Computed values

| Compound | Symmetry | Method | Density of states within about 0.2 eV of the Fermi level [states/eV per atom] |
|---|---|---|---|
| SrCa2YTe4 | P2/m | AM05 | 0.313 |
| AgCuInSn | Pmm2, No. 25 | GGA-PBEsol | 0.347 |